1. rhombohedral KScSeS (R3̄m): r²SCAN+rVV10 ρ 3.35 g/cm³, signed distance to the hull of all other phases (positive above) 6 meV atom⁻¹, cohesive energy 4.70 eV atom⁻¹